Compound, System, Theory, Remark, Result
Si(100)-(2×1):H with one H per dimer atom, "(tert-butyl)phosphine adsorbed, 1.18 nm² cell", r²SCAN+rVV10, -, minimum interatomic distance between P of the adsorbed molecule and H of the substrate surface 2.88 angstrom
"amorphous SiO₂ with a methylated surface, used as a model of SiOCH, having 2.8 Si-CH₃ and 1.4 OH per square nanometer", "(tert-butyl)phosphine adsorbed, 1.45 nm² cell", r²SCAN+rVV10, one patch of a glass that a learned potential made; the slab may have a lower form, minimum interatomic distance between P of the adsorbed molecule and H of the substrate surface 2.28 angstrom; total Bader charge of the adsorbed molecule 0.07 e